First-principles data

Task: estimate the r²SCAN result for cubic Ga1 Se3 Y4 in Pm-3m.
Answer: real dielectric function ε1(633 nm) -1.0 and Im(ε) at 633 nm 7.5

Q: What does r²SCAN give for cubic Fe3 Sn1 in Pm-3m?
A: The free-carrier plasma energy without interband screening is 5.79 eV, the lowest plasmon energy is 16.72 eV, the LSPR quality factor −ε′/ε″ (λ = 633 nm) is 0.57, the percentage of solar radiation absorbed by an opaque slab is 36 %, the light transmittance τv of a 10 nm layer is 30 % and the mean interband ε″ (800–2500 nm) is 29.

Task: estimate the r2SCAN+rVV10 result for trigonal Ra1 S3 Sr2 in P-3m1.
Answer: density of states effective mass for electrons 1.1 m_e, effective density of states in the conduction band at 300 K 2.8e+19 cm^-3, energy separation between the two lowest conduction bands 1.59 eV, mh 1.0 m_e, hole density-of-states effective mass 1.4 m_e and Nv at 300 K 3.9e+19 cm^-3

Task: estimate the HSE06 result for orthorhombic Cl1 F3 in Pnma.
Answer: calculated band-gap energy 4.9 eV

Task: estimate the r²SCAN result for Ce2MgNi2 in P4/mbm.
Answer: local magnetic moment on Ce 0.50 μB and local magnetic moment on Ni -0.11 μB

Q: What does r²SCAN give for tetragonal Ir2 Ru1 Ti1 in P4/mmm?
A: The 3d-projected local density of states at the Fermi level per eV per titanium atom is 0.76, the 4d-projected local density of states at the Fermi level per eV per ruthenium atom is 1.18 and the 5d-projected local density of states at the Fermi level per eV per iridium atom is 0.74.

Q: What does r2SCAN+U give for rhombohedral Mg3 Ni3 O8 Pd1 in R-3m?
A: The elastic modulus c11 is 297 GPa, the elastic modulus c12 is 102 GPa, the elastic modulus c13 is 95.4 GPa, the elastic modulus c33 is 283 GPa, the elastic modulus c44 is 96.3 GPa and the elastic modulus c14 is -1.1 GPa.

Task: estimate the r2SCAN+U result for orthorhombic Cu1 Ir1 O4 Zn1 in Imma.
Answer: Cu 3d electron count per atom (filled states) 9.3, Cu 3d-band center vs. EF (occupied states) -3.99 eV, Zn 3d electron count per atom (filled states) 9.9, Zn 3d-band center vs. EF (occupied states) -5.96 eV, Ir 5d electron count per atom (filled states) 6.7 and Ir 5d-band center vs. EF (occupied states) -3.32 eV